reaction Rh(acac)(CO)2* + O* → Rh(CO)2* + CH3C(O)2CHC(CH3)O* on Rh(211) precovered with 7.9 O per nm², 1.78 nm² cell, acac: acetylacetonate
functional: rev-vdW-DF2
remark: the layer rearranges into a higher form than its reference, and a lower one may exist; the barrier may be too low, as DFT didn't follow the whole path; DFT didn't follow the whole path
r(Rh···O) of the scissile bond in the transition structure: 2.59 Å
carbon-oxygen distance in the activated complex (bond being formed): 1.54 Å
transition-state imaginary-mode wavenumber with immobile slab atoms, sign dropped: 58 cm⁻¹
transition-state net Bader charge of the adsorbate: -1.00 e
ZPE correction to the forward barrier: -0.08 eV